{"formula": "reactant complex (RC) of the protolysis MoO₂I₂(g) + N₂H₄(g) → MoO₂(NH₂NH)I(g) + HI(g)", "case": "2S+1 = 1", "xc": "ωB97X-D3(BJ)", "entropy change from the isolated reactants at 298 K and 1 bar [J/(mol K)]": -161.4, "Hirshfeld fragment charge (first reactant) [e]": -0.24}
{"formula": "intermediate of the gas-phase oxidative addition Rh(MeCp) + Si2H6 → Rh(MeCp)(SiH3)2", "case": "S = 1, with both the original and the newly formed bonds", "xc": "ωB97X-D3(BJ)", "entropy change from the isolated reactants at 298 K and 1 bar [J/(mol K)]": -158.9, "d(Rh–H) of the shorter extra bond linking the two reactants [Å]": 1.82, "Mayer BO (Rh-H, shorter additional reactant–reactant bond)": 0.30, "Rh–H bond length for the longer additional bond between the two reactants [Å]": 1.85, "Rh–H Mayer bond order (longer extra bond linking the reactants)": 0.28, "Hirshfeld fragment charge (first reactant) [e]": 0.12}